Simulation summary

| formula | symmetry | method | remark | formation energy [eV/atom] |
|---|---|---|---|---|
| MgCd3Ta2Pd18 | I4mm | r2SCAN | - | -0.43 |
| Co₂MgB₂ | I4/mmm, no. 139 | HSE06 | doubtful: it includes the strain energy of another functional's geometry | -0.07 |